Computed values

Calculations on tetragonal WMoRh (space group I4mm, No. 107) with r²SCAN yield a resistivity × MFP, worst axis of 13.1 ×10⁻¹⁶ Ω m².